With rev-vdW-DF2, we obtain for CNH2(ads) → NH2(ads) + C(ads) on mixed-terminated (Al/Ir) IrAl(110) (remark: the surface itself rearranges) a C-N distance in the transition state (breaking bond) of 2.35 Å, a magnitude of the transition state's imaginary frequency (rigid slab) of 106 cm-1, a net Bader charge on the adsorbate in the transition state of -1.17 e and a zero-point correction to the forward barrier of -0.10 eV.